delafossite CoPtO₂
functional: r2SCAN
remark: not checked against measurements
open-sheet share of the Fermi surface area: 100 %